{"formula": "Sn (single atom) / free-standing pristine 1L 1T-HfSe2", "xc": "HSE06+rVV10 on r²SCAN+rVV10 geometries", "remark": "not checked against measurements; may not be converged; assumes that the spin changes freely", "barrier to cross the sheet from its landing position [eV]": 3.41}
{"formula": "one Cu atom on free-standing monolayer 1T-HfS2 with two S vacancies, one in each face and as close as they can be", "xc": "rev-vdW-DF2 on r²SCAN+rVV10 geometries", "remark": "not checked against measurements", "barrier to cross the sheet from its landing position [eV]": 0.81}
{"formula": "one Rh atom on free-standing graphene with a 21.8° tilt boundary of pentagons and heptagons", "xc": "r²SCAN+rVV10", "remark": "not checked against measurements", "barrier to cross the sheet from its landing position [eV]": 5.42}
{"formula": "single Cu atom on unsupported 1H-phase TaS2 monolayer with one substitutional O at an upper-face S site", "xc": "RPBE on rev-vdW-DF2 geometries", "remark": "not checked against measurements", "permeation barrier through the sheet from the upper side, relative to the adsorption site where the atom lands [eV]": 2.58, "energy barrier for penetration through the sheet from below, measured from the landing site [eV]": 3.01}
{"formula": "single K adatom on freestanding graphene with a four-atom hole (one C and its three neighbours) passivated by one H per rim atom (6 rim atoms)", "xc": "rev-vdW-DF2 on r²SCAN+rVV10 geometries", "remark": "not checked against measurements", "barrier to cross the sheet from its landing position [eV]": 1.37}
{"formula": "one Mo atom adsorbed on 4% biaxially tensile-strained free-standing pristine monolayer 1H-WSe2", "xc": "rev-vdW-DF2 on r²SCAN+rVV10 geometries", "remark": "not checked against measurements; may not be converged; a trap on the path costs more to leave; assumes that the spin changes freely; this method shows no barrier at that structure", "barrier to cross the sheet from its landing position [eV]": -0.15}
{"formula": "single Sc atom on free-standing ML 1H-TaS2 with one empty S column", "xc": "rev-vdW-DF2", "remark": "not checked against measurements", "barrier to cross the sheet from its landing position [eV]": 2.81}
{"formula": "single Ni adatom on a free-standing pristine InSe monolayer", "xc": "HSE06+rVV10 on r²SCAN+rVV10 geometries", "remark": "not checked against measurements; a trap on the path costs more to leave", "barrier to cross the sheet from its landing position [eV]": 0.81}
{"formula": "one Sn atom on free-standing graphene with a divacancy whose 4 rim atoms are replaced by N and O in turn", "xc": "r²SCAN+rVV10", "remark": "not checked against measurements", "barrier to cross the sheet from its landing position [eV]": 2.17}
{"formula": "one Cu atom on free-standing monolayer 1T-PtSe2 with two Se vacancies, one in each face and as close as they can be", "xc": "HSE06+rVV10 on r²SCAN+rVV10 geometries", "remark": "not checked against measurements; may not be converged; leaving the opening costs more", "barrier to cross the sheet from its landing position [eV]": 1.01}
{"formula": "Al (single atom) / free-standing pristine 1L 1H-MoTe2", "xc": "HSE06+rVV10 on r²SCAN+rVV10 geometries", "remark": "not checked against measurements; a trap on the path costs more to leave", "barrier to cross the sheet from its landing position [eV]": 1.64}
{"formula": "single Pb adatom on a free-standing pristine GaSe monolayer", "xc": "RPBE on r²SCAN+rVV10 geometries", "remark": "not checked against measurements; the top is a crossing of two electronic states", "barrier to cross the sheet from its landing position [eV]": 1.88}
{"formula": "one C atom on free-standing monolayer h-BN with a divacancy", "xc": "r²SCAN+rVV10", "remark": "r2SCAN+rVV10 missed the one such barrier measured; only between two bound sites, not for getting free; the top is a crossing of two spin states, not a saddle", "E_a for sheet penetration from the landing site [eV]": 0.70}
{"formula": "one Mo atom on free-standing monolayer h-BN with a 21.8° tilt boundary of pentagons and heptagons, with B-B bonds", "xc": "r²SCAN+rVV10", "remark": "not checked against measurements; assumes that the spin changes freely", "permeation barrier through the sheet from the upper side, relative to the adsorption site where the atom lands [eV]": 3.15, "energy barrier for penetration through the sheet from below, measured from the landing site [eV]": 2.98}
{"formula": "one Y atom on free-standing monolayer 1T-TiS2 with two S vacancies, one in each face and as close as they can be", "xc": "HSE06+rVV10 on r²SCAN+rVV10 geometries", "remark": "not checked against measurements; the empty opening is metastable; assumes that the spin changes freely", "barrier to cross the sheet from its landing position [eV]": 1.04, "out-of-plane migration barrier through the layer, starting at the deepest site [eV]": 1.04}
{"formula": "one Ca atom on free-standing monolayer h-BN with a 21.8° tilt boundary of pentagons and heptagons, with B-B bonds", "xc": "HSE06+rVV10 on r²SCAN+rVV10 geometries", "remark": "not checked against measurements", "permeation barrier through the sheet from the upper side, relative to the adsorption site where the atom lands [eV]": 5.42, "energy barrier for penetration through the sheet from below, measured from the landing site [eV]": 5.34}
{"formula": "Sc adatom on pristine freestanding monolayer h-BN", "xc": "r²SCAN+rVV10", "remark": "not checked against measurements; assumes that the spin changes freely", "barrier to cross the sheet from its landing position [eV]": 5.22}
{"formula": "Cr adatom on freestanding h-BN (monolayer) with a four-atom pore, made by removing one N and its three neighbours, with all 6 rim atoms replaced by O", "xc": "r²SCAN+rVV10", "remark": "not checked against measurements", "barrier to cross the sheet from its landing position [eV]": 0.67}
{"formula": "Ir adatom on freestanding perfect graphene, biaxially stretched by 2%", "xc": "r²SCAN+rVV10", "remark": "not checked against measurements", "barrier to cross the sheet from its landing position [eV]": 6.82}
{"formula": "lone rhodium (Rh) atom on free-standing pristine monolayer h-BN, lattice stretched 4% in both in-plane directions", "xc": "r²SCAN+rVV10", "remark": "not checked against measurements", "barrier to cross the sheet from its landing position [eV]": 4.81}
{"formula": "single Au atom on free-standing ML 1H-TaS2 with one empty S column", "xc": "r²SCAN+rVV10 on rev-vdW-DF2 geometries", "remark": "not checked against measurements; leaving the opening costs more; noisy, as this method makes the sheet falsely magnetic", "barrier to cross the sheet from its landing position [eV]": 1.04}
{"formula": "Hf (single atom) / free-standing pristine 1L 1T-SnS2", "xc": "HSE06+rVV10 on r²SCAN+rVV10 geometries", "remark": "not checked against measurements; a trap on the path costs more to leave; assumes that the spin changes freely", "barrier to cross the sheet from its landing position [eV]": 1.07}
{"formula": "one Rh atom on free-standing monolayer 1H-MoS2 with one S vacancy in the upper face, at 2% biaxial tension", "xc": "r²SCAN+rVV10", "remark": "not checked against measurements", "permeation barrier through the sheet from the upper side, relative to the adsorption site where the atom lands [eV]": 3.58, "energy barrier for penetration through the sheet from below, measured from the landing site [eV]": 1.86}
{"formula": "lone tungsten atom on a free-standing one-layer 1H-WSe2 membrane with a top-side Se vacancy dimer", "xc": "r²SCAN+rVV10", "remark": "not checked against measurements; from below, a trap on the path costs more to leave; leaving the opening costs more", "permeation barrier through the sheet from the upper side, relative to the adsorption site where the atom lands [eV]": 1.69, "energy barrier for penetration through the sheet from below, measured from the landing site [eV]": 0.06}